First-principles data

LDA on r²SCAN+rVV10 geometries run on a shorted capacitor of polar (Pca21) Hf0.5Zr0.5O2 (001) between Ti-ended TiN(111) electrodes, 8 cation planes thick, ordered alloy, rock-salt TiN strained to fit the film, abrupt single-domain model, polarization counted from cubic fluorite, polarized from bottom to top, with one added O atom between cation planes 4 and 5 from the bottom, one per 79 Å², neutral cell (remark: not checked against measurements; the added atom left the layer that it was put in; the film became distorted at an interface) finished: E_f of the added O vs. O2 at 0 K (uncorrected) = -4.74 eV
ωB97X-D3(BJ) run on gaseous MnCp(CO)(N2), name: carbonyl(cyclopentadienyl)(dinitrogen)manganese (remark: a ground state's spin is unsure) finished: Hirshfeld charge q(Mn) = 0.10 e, Hirshfeld charge on the Cp ligand = -0.04 e, Hirshfeld charge on the CO ligand = -0.11 e, Hirshfeld partial charge on the N2 ligand = 0.04 e, spin population (Hirshfeld) of the manganese atom = 1.92, Hirshfeld spin density on the cyclopentadienyl ligand = 0.06